DFT results

Ga4BiSb3 in I4mm; PBE; density of states within about 0.4 eV of the Fermi level 0.358 states/eV per atom; shear modulus (Hill average) 9.19 GPa; Young's modulus (Hill average) 24.72 GPa; highest zone-centre vibration of the computed cell 180.5 cm⁻¹; energy of mixing from GaBi and GaSb in the P4/nmm structure 1.767 meV/atom; Poisson's ratio (Hill average) 0.345